Within HSE06, MnIrCoSi (space group Imm2) is found to have a magnetic moment per atom of 1.25 Bohr magnetons per atom.